Computed values

At the r2SCAN level, Li2ZnO2 [Pc] shows a density of 3.96 g/cm³ and a cohesive energy of 3.87 eV/atom.
According to r2SCAN+U, Fe₃Ca₂O₈ [#5] has a density of 4.03 g/cm³ and an energy above competing phases of 60 meV/atom.